Simulation summary

compound	space group	theory	static refractive index n(0)	high-frequency dielectric constant ε∞	n at 589 nm	long-wavelength birefringence	birefringence at 589 nm	V-number
Y3TeI7	P3m1	r2SCAN+rVV10 shifted to the HSE06 gap	2.19	4.81	2.33	0.057	0.082	11